Computed values

With optB88-vdW, we obtain for cubic MgSnF6 in #225 a calculated smallest direct gap of 4.656 eV. With DFT-HSE06, we obtain for tetragonal Rb2TiCl4Br2 in #139 a calculated smallest direct gap of 3.153 eV.